Calculated properties

## NbV2 [#227]
DFT-LDA results
lowest zone-centre optic mode frequency (negative when imaginary): 183.6 cm⁻¹

## KMg4Sb3 [#166]
PET-MAD-S 1.6 (machine-learned potential) results
lowest zone-centre optic mode frequency (negative when imaginary): 53.51 cm⁻¹

## stibnite Sb2S3, +1.5% biaxial strain in the (001) plane
PET-OMat-S+D3(BJ) (machine-learned potential) results
lowest zone-centre optic mode frequency (negative when imaginary): 22.35 cm⁻¹

## BaMg2N2 [#164]
DFT (PBEsol) results
lowest zone-centre optic mode frequency (negative when imaginary): 79.91 cm⁻¹

## PbCdSe2 [#115]
DFT (PBEsol) results
lowest zone-centre optic mode frequency (negative when imaginary): -27.67 cm⁻¹

## CuAl2AsSe2 [#119]
HSE06 hybrid DFT results
lowest zone-centre optic mode frequency (negative when imaginary): 66.55 cm⁻¹

## Zr4Nb4SiGe3 [#107]
PET-MAD-S 1.6 (machine-learned potential) results
lowest zone-centre optic mode frequency (negative when imaginary): 32.08 cm⁻¹

## BaCaAuP [#216]
r2SCAN meta-GGA results
lowest zone-centre optic mode frequency (negative when imaginary): 72.25 cm⁻¹
average lattice thermal conductivity at room temperature: 0.760 W m-1 K-1
directionally averaged lattice thermal conductivity at room temperature without isotope scattering: 0.761 W m-1 K-1

## CuC2N3 [Cmcm]
optB88-vdW results
lowest zone-centre optic mode frequency (negative when imaginary): 16.62 cm⁻¹

## LiVCoAl [#216], +2.4% biaxial strain in the (001) plane, other dimensions held
r2SCAN meta-GGA results
lowest zone-centre optic mode frequency (negative when imaginary): 213.8 cm⁻¹

## Na2AlGaS4 [#82]
DFT-LDA results
lowest zone-centre optic mode frequency (negative when imaginary): 93.07 cm⁻¹
average high-frequency dielectric constant: 4.570
directionally averaged long-wavelength refractive index: 2.138
birefringence (ne − no): -0.007

## Ga4Al3As3Sb4 [R3m]
DFT (PBEsol) results
lowest zone-centre optic mode frequency (negative when imaginary): 28.81 cm⁻¹

## HfRu2B2 [#139], at 12 GPa
r2SCAN meta-GGA results
lowest zone-centre optic mode frequency (negative when imaginary): 133.6 cm⁻¹

## Co3ZnAl2 [#123]
r2SCAN meta-GGA results
lowest zone-centre optic mode frequency (negative when imaginary): 163.1 cm⁻¹

## AlSCl [#156], +1.5% uniaxial strain along [1-100], other dimensions held
PET-OMAD-S+D3(BJ) (machine-learned potential) results
lowest zone-centre optic mode frequency (negative when imaginary): 65.88 cm⁻¹

## GeSiC3 [R-3m]
r2SCAN+rVV10 results
lowest zone-centre optic mode frequency (negative when imaginary): 115.9 cm⁻¹